Computed values

formula, space group, functional, result
Nb6NiGa2 intermetallic, P-62m, r²SCAN, reflectance (450 nm) 53 %; reflectance (550 nm) 56 %; reflectance (633 nm) 58 %; reflectance (650 nm) 57 %
NbVNi14, P4/mmm, r²SCAN, net magnetic moment 0.3 μB per atom
Mg3Ni intermetallic, P42/mnm, r²SCAN, calculated band gap 0.0 eV
CuNb2Se4S2, C2/m, HSE06, calculated band gap 0.0 eV
magnesium tin arsenide MgSn2As2, R-3m, r2SCAN+rVV10, volume 24 Å³ per atom
NbVNiPt, Pmmm, r²SCAN, unscreened plasma energy of free electrons 5.75 eV; least unscreened plasma energy over polarisations 5.68 eV; lowest plasmon 14.19 eV; plasmonic quality −ε1/ε2 at 633 nm 0.39; sunlight absorbed by an opaque piece 35 %; daylight through a 10 nm film 19 %
LaI2Cl, Cmcm, r2SCAN+rVV10, "electrons per atom (filled shells, La 5d) 1.7; electrons per atom (filled shells, La 4f) 0.2; band centre from the valence band top (filled shells, La 4f) -1.46 eV; electrons per atom (filled shells, I 5p) 5.3; band centre from the valence band top (filled shells, I 5p) -1.43 eV; electrons per atom (filled shells, Cl 3p) 5.4"
strontium tin germanide Sr2SnGe2, Cmmm, r²SCAN, interband ε2 (3 eV) 12; interband ε2 (5 eV) 6.1
RbZn2AsH2, Cmcm, r²SCAN, field gradient Vzz (H) -0.49 ×10²¹ V/m²; field gradient's asymmetry (H) 0.32; quadrupole coupling size (H) 0.034 MHz; highest NQR line (H) 0.028 MHz
hafnium ruthenium boride HfRuB4, Cmmm, r²SCAN, unscreened plasma energy of free electrons 4.28 eV; least unscreened plasma energy over polarisations 3.79 eV; lowest plasmon 23.14 eV; sunlight absorbed by an opaque piece 46 %; daylight through a 10 nm film 24 %; width of hyperbolic range 0.00 eV
indium gallium fluoride In3GaF6, Fm-3m, r²SCAN, volume 18 Å³ per atom
CuGa2SeS3, P1, r²SCAN, field gradient Vzz (Cu) 6.02 ×10²¹ V/m²; field gradient's asymmetry (Cu) 0.98; quadrupole coupling size (Cu) 32.0 MHz; highest NQR line (Cu) 18.4 MHz; field gradient Vzz (Se) -11.0 ×10²¹ V/m²; field gradient's asymmetry (Se) 0.80